DFT results

At the LDA level, antifluorite K2SnCl6 (remark: doubtful: it includes the strain energy of another functional's geometry) shows a structural energy difference relative to the P4/mnc form of 5.77 meV/atom.